InGaZnO4 (amorphous, quench rate = 270 K/ps), O atom (bonded to 1 In and 3 Ga; 3.76 Å from the defect) at an O vacancy holding one H (charge +1; as H on metal; the missing O was bonded to 1 In, 1 Ga and 1 Zn; nearest metals Ga at 2.0 Å, In at 2.1 Å, Zn at 2.7 Å, In at 3.1 Å and Ga at 3.4 Å); HSE06 on r²SCAN geometries (remark: such values missed their lab check; a learned potential made the glass); ¹⁷O C_Q: 2.29 MHz
amorphous In-Ga-O with In:Ga = 3:1, O atom (bonded to 4 In; 3.21 Å from the defect) at interstitial H (charge +1; as a hydroxyl; nearest metals In at 2.8 Å, Ga at 2.9 Å, In at 2.9 Å, In at 3.1 Å and In at 3.1 Å); HSE06 on r²SCAN geometries (remark: such values missed their lab check; a learned potential made the glass; includes a lasting rearrangement of the glass); ¹⁷O C_Q: -2.37 MHz